Simulation summary

[a mean-field microkinetic model on rev-vdW-DF2 (worse than guessing on published processes)] thermal ALD of NbSi2 on Si-terminated NbSi2(10-12) from NbH3Cp2, then SiHCl3, then H2, doses: 10 Pa for 2 s then 100 Pa for 10 s then 100 Pa for 10 s, with 5 s purges (remark: this model missed its lab check; the model has no sink for the precursor's carbon, so any that stays limits growth; saturation is unsure, as dense layers rebuild the surface; no growth of NbSi2, with solid NbC favoured; that may be false, as this functional puts deposition too far uphill): net growth per cycle (GPC) of Nb at 300 °C = -0.042 atoms/nm², net growth per cycle (GPC) of Si at 300 °C = -0.084 atoms/nm²